Calculated properties

crystal, space group, system, theory, remark, result
tetragonal Mg2LaSi2, "I4/mmm, no. 139", "La_Mg⁰, supercell of 25 atoms", DFT (PBEsol), -, electronic DOS in a window of about ±0.4 eV centered on the Fermi energy 0.476 states/eV per atom
Pt2CuAl, P4/mmm, "In substituting for Pt, 1 in 16", HISS, -, electronic DOS in a window of about ±0.4 eV centered on the Fermi energy 0.173 states/eV per atom
TiMo5IrAg, Pmm2, "Au substituting for Ag, 1 in 4", DFT (PBEsol), -, electronic DOS in a window of about ±0.4 eV centered on the Fermi energy 0.992 states/eV per atom
Ti4MoNi, P4/mmm, -, SOGGA, -, electronic DOS in a window of about ±0.4 eV centered on the Fermi energy 1.343 states/eV per atom
tetragonal V2CoAl, "I4/mmm, no. 139", -, r2SCAN meta-GGA, -, electronic DOS in a window of about ±0.4 eV centered on the Fermi energy 0.758 states/eV per atom; spin polarization near EF -1.17 %; maximum atom-resolved spin moment 0.974 μ_B
trigonal Ba3Sc2ZrO9, "P-3m1, no. 164", "O_i⁰, supercell of 30 atoms", DFT-LDA, -, electronic DOS in a window of about ±0.4 eV centered on the Fermi energy 0.714 states/eV per atom
orthorhombic NbCrCo, "Amm2, no. 38", "Va_Cr⁰ (site 2 of 3), supercell of 36 atoms", DFT (PBEsol), -, electronic DOS in a window of about ±0.4 eV centered on the Fermi energy 1.236 states/eV per atom
Y4Rh, I-42d, -, r2SCAN meta-GGA, doubtful, electronic DOS in a window of about ±0.4 eV centered on the Fermi energy 0.944 states/eV per atom; spin polarization near EF 7.79 %; maximum atom-resolved spin moment 0.080 μ_B